Calculated properties

monoclinic Sr2Mn2P2N (No. 12)
functional: r2SCAN
⟨μ_spin(Mn)⟩ including induced moments: 3.58 μ_B

LiCrSnCl6 (P-31c)
functional: r²SCAN+U
⟨μ_spin(Cr)⟩ including induced moments: 3 μ_B

tetragonal Pd2VO6 (No. 136)
functional: r2SCAN
⟨μ_spin(V)⟩ including induced moments: 1 μ_B

trigonal Tl3Mg2NiF9 (No. 164)
functional: r²SCAN+U
⟨μ_spin(Ni)⟩ including induced moments: 2 μ_B

tetragonal Mn2ZrF8 (No. 82)
functional: r²SCAN+U
⟨μ_spin(Mn)⟩ including induced moments: 5 μ_B

monoclinic Na2MgMnO4 (No. 10)
functional: r²SCAN+U
⟨μ_spin(Mn)⟩ including induced moments: 3 μ_B

orthorhombic MgFeF4 (No. 65)
functional: r²SCAN+U
⟨μ_spin(Fe)⟩ including induced moments: 4 μ_B

triclinic C20H20MnN6O10 (No. 2)
functional: r²SCAN+rVV10
⟨μ_spin(Mn)⟩ including induced moments: 5 μ_B

tetragonal Rb3CoCl5 (No. 140)
functional: r²SCAN+U+rVV10
⟨μ_spin(Co)⟩ including induced moments: 3 μ_B

trigonal Rb3Ag2CrBr9 (No. 164)
functional: r2SCAN
⟨μ_spin(Cr)⟩ including induced moments: 3.94 μ_B

orthorhombic NH4FeMo2O8 (No. 62)
functional: r²SCAN+U
⟨μ_spin(Fe)⟩ including induced moments: 5 μ_B

B19 TiPt (No. 51)
functional: r2SCAN
⟨μ_spin(Ti)⟩ including induced moments: 0.39 μ_B

triclinic Mg2MnVO6 (No. 1)
functional: r²SCAN+U
⟨μ_spin(Mn)⟩ including induced moments: 4 μ_B

tetragonal Sr2CrO3Cl (No. 129)
functional: r²SCAN+U
⟨μ_spin(Cr)⟩ including induced moments: 3 μ_B

orthorhombic ZrCoAu (No. 63)
functional: r2SCAN
⟨μ_spin(Co)⟩ including induced moments: 0.93 μ_B

monoclinic Co4MnS8 (No. 12)
functional: r2SCAN
⟨μ_spin(Mn)⟩ including induced moments: 3.3 μ_B

triclinic TlPbMnCl6 (No. 1)
functional: r²SCAN+U+rVV10
⟨μ_spin(Mn)⟩ including induced moments: 4 μ_B

tetragonal CrTiGeO6 (No. 102)
functional: r²SCAN+U
⟨μ_spin(Cr)⟩ including induced moments: 2 μ_B

triclinic CoSb2F12 (No. 2)
functional: r²SCAN+U+rVV10
⟨μ_spin(Co)⟩ including induced moments: 3 μ_B

monoclinic CuSeO3 (No. 11)
functional: r²SCAN+U+rVV10
⟨μ_spin(Cu)⟩ including induced moments: 1 μ_B

trigonal BaSrCoF6 (No. 163)
functional: r²SCAN+U
⟨μ_spin(Co)⟩ including induced moments: 3 μ_B

monoclinic CaFeO2I (No. 12)
functional: r2SCAN
⟨μ_spin(Fe)⟩ including induced moments: 4.78 μ_B

triclinic Na2AgSnCl8 (No. 2)
functional: r²SCAN+rVV10
⟨μ_spin(Ag)⟩ including induced moments: 1 μ_B

triclinic CsMoH2Br8 (No. 2)
functional: r²SCAN+U+rVV10
⟨μ_spin(Mo)⟩ including induced moments: 1 μ_B